Calculations on Al$_3$Zn$_4$Ag$_2$ (C2/m) with r2SCAN yield an elastic modulus c$_{46}$ of -9.7 GPa.